Calculated properties

| Formula | Symmetry | Case | Method | Remark | Result |
|---|---|---|---|---|---|
| bare W(110) slab | - | reaction HfCl4 → HfCl3* + Cl* at a full inhibitor layer of 1,2-ethanedithiol (bound by ethanedithiol → C2H4* + 2 S* + H2; 2.0 per nm²), less one molecule per cell,, 1.48 nm² cell | rev-vdW-DF2//r2SCAN+rVV10 | not checked against measurements; the inhibitors move aside, over an unknown barrier | reaction energy (from the separated reactants to the adsorbed products) -1.77 eV |
| Ti adatom on free-standing monovacancy graphene (one C atom missing) | - | where it lands | r2SCAN+rVV10 | - | Bader charge of Ti 1.56 e; Hirshfeld moment of Ti 0.00 μB; net spin moment 0 μB; shortest Ti-C distance 1.92 Å |
| aminated monoclinic HfO2(001), with 3.8 bridging NH2 and 3.8 bridging OH per nm² | - | reaction N-H* + SiMe3(NMe2) → N-SiMe3* + HNMe2 (SiMe3(NMe2) = (dimethylamino)trimethylsilane), 1.06 nm² cell | HSE06-D3(BJ)//r2SCAN+rVV10 | r2SCAN+rVV10 missed its lab check on barriers; a lower path may exist; the slab has a lower form | activation barrier (from the adsorbed state) 1.57 eV; transition-state energy (relative to the separated reactants) 0.72 eV |
| anatase TiO$_2$ supercell of 8 formula units with 2 Ti replaced by Al and 1 O vacancy | - | lowest arrangement found, (101) film at -2% biaxial strain, space group P-1, the ideal anatase cell's axes, single domain at 0 K and fixed strain | r2SCAN+rVV10 with PBEsol's Born charges and ε∞ | this method missed its lab check; the anatase cell is partly reconstructed; functionals give different space groups; for one orientation of the dopants | mean static permittivity 18.7; static permittivity normal to the film 16.7; static permittivity along a 15.9; static permittivity along b 21.1; static permittivity along c 19.0 |
| an isolated pair of neutral Pd and Bi atoms | - | lowest electronic state found | scalar-relativistic r2SCAN | - | highest occupied orbital energy (1.5 Å apart) -4.95 eV; highest occupied orbital energy (1.6 Å apart) -4.80 eV; highest occupied orbital energy (1.8 Å apart) -4.53 eV; highest occupied orbital energy (2 Å apart) -4.54 eV; highest occupied orbital energy (2.2 Å apart) -4.63 eV; highest occupied orbital energy (2.4 Å apart) -4.75 eV |
| elemental silicon (Si) | Fd-3m | ordered substitutional alloy with As occupying 1/16 of the Si sites, neutral Si15As cell of symmetry F-43m, in shear on (111) along [11-2], other stresses relaxed | DFT (r2SCAN) | - | strain normal to the plane (at 38.5% shear strain) -0.9 %; strain normal to the plane (at 42% shear strain) -1.5 %; strain normal to the plane (at 45.5% shear strain) -2.1 %; strain normal to the plane (at 49% shear strain) -3.0 % |
| ZrAl | Cmcm | Cl substituting for Zr in an off-center position | DFT (r2SCAN) | - | relaxation volume (192-site supercell) 1.6 Å³; distance from the defect atom to the nearest Al atom 2.60 Å; displacement of the Cl defect atom from the center of its site 1.09 Å |
| fluorite-type nickel disilicide | - | - | TASK | not checked against measurements | ballistic conductance per area (across the (001) plane) 0.455 ×10¹⁵ S/m²; ballistic conductance per area (across the (110) plane) 0.483 ×10¹⁵ S/m²; ballistic conductance per area (across the (111) plane) 0.513 ×10¹⁵ S/m²; ballistic conductance per area (mean over all planes) 0.487 ×10¹⁵ S/m² |
| clean C54-TiSi$_2$(001) | - | surface Ti atom (bonded to 7 Si, and to O of the adsorbate; 0.1 Å above the adsorbate-free surface's top heavy atom) beside intact adsorbed AlMe2(OiPr), coverage 0.64 per nm² | r2SCAN ΔSCF on r2SCAN+rVV10 geometries | its lab check passed, but had no case like this; the thin slab distorts; the surface is metastable, as it has a lower form; a bond of the surface opens | core-level Ti 2p3/2 binding-energy shift (relative to the substrate's own line) 0.82 eV; initial-state part of the Ti 2p3/2 shift (relative to the substrate's own line) 1.16 eV; final-state (screening) part of the Ti 2p3/2 shift (relative to the substrate's own line) -0.34 eV |
| gaseous InMe2(NCO) | - | name: (isocyanato)dimethylindium | binary-encounter-Bethe (BEB) theory on Hartree-Fock orbitals with an ωB97M-V threshold | not checked against measurements | peak total electron-impact ionization cross section 13.7 Å²; electron energy at the peak of the ionization cross section 83 eV |
| TiN(111), with a full layer of O in the places of the next N, and H on one O in three | - | reaction O-H* + Si(nPr)(OMe)3 → O-Si(nPr)(OMe)2* + MeOH (Si(nPr)(OMe)3 = trimethoxy(propyl)silane), 0.93 nm² cell | rev-vdW-DF2//r2SCAN+rVV10 | not checked against measurements | reaction energy (from the separated reactants to the adsorbed products) -1.25 eV; reaction energy (from the separated reactants to the separated products) -0.69 eV; desorption energy of the gaseous product 0.57 eV |
| Ge (Fd-3m) doped with 0.463 at.% substitutional Si (2.0×10²⁰ cm⁻³) | - | periodic array of neutral dopants, at the undoped r2SCAN lattice, no spin-orbit coupling, conduction band edge taken at L | LAK on r2SCAN geometries | not checked against measurements | number of free carriers per dopant in the host's bands 0.00 |
| one added water molecule (whole or as two hydroxyls) in amorphous In-Ga-Zn oxide (In:Ga:Zn = 2:3:1) | - | at a site beside a void where it rests at charge 0 as two hydroxyls, with O bonded to Ga at 1.93 Å, In at 2.21 Å, and O bonded to Zn at 2.04 Å, In at 2.19 Å, Fermi level at the conduction band minimum, against water vapour | DFT (r2SCAN) | a learned potential made the glass; not checked against measurements, and a related check on crystals missed; without dispersion; one site in one model | formation energy (charge 0) -1.81 eV |
| gallium mononitride (GaN) | - | interstitial tantalum (Ta$_{i}$) diffusion, path: the lowest for long-range travel within one plane, charge +2 | DFT (r2SCAN) | a rival form or path lies close; not checked against measurements | migration volume (positive if pressure raises the barrier) 2.1 Å³ |
| Al(111) with one Al atom 2.4 Å below the surface replaced by Ga | - | - | rev-vdW-DF2 | - | height of Ga above the clean surface's top atoms -2.39 Å; displacement of Ga from the lattice site 0.01 Å; distance from Ga to the nearest Al 2.85 Å; Bader charge of Ga -0.69 e; largest displacement of a host atom 0.03 Å |
| the aqueous equilibrium [Cu(C2O4)(H2O)]⁻ + C2O4²⁻ ⇌ [Cu(C2O4)2]³⁻ + H2O | - | ligand, in any protonation state: oxalate | PBE0-D3(BJ)/SMD//B3LYP-D4 with 12 explicit outer waters | the same calculation in ωB97M-V/SMD missed its lab check; the method's mean absolute error on like measurements is 2.2 log units | log10 of the binding constant at 25 °C -0.2 |